Simulation summary

| compound | symmetry | theory | electron effective mass m* [mₑ] |
|---|---|---|---|
| Rb2CdZnF6 | Fm-3m | HSE06 | 0.45 |
| orthorhombic ordered HfSn0.5Ge0.5O4 | Cmmm, #65 | HSE06 | 0.36 |